DFT-PBEsol predicts that orthorhombic Ba-Zn compound Ba2Zn3 [Immm, #71] (with the lattice vectors of Ca2Zn3) has a ρ(300 K) of 50 uOhm cm.